r²SCAN+U (on a learned potential's structures, which DFT didn't relax again where its forces were small, with any size correction from that potential's own relaxations) run on Mn2GeO4 [Pnma] finished: migration barrier for interstitial Cu along the easiest path = 1.051 eV
r²SCAN (on a learned potential's structures, which DFT didn't relax again where its forces were small, with any size correction from that potential's own relaxations) run on Y2(CN2)3 [R-3c] finished: migration barrier for interstitial Cu along the easiest path = 0.774 eV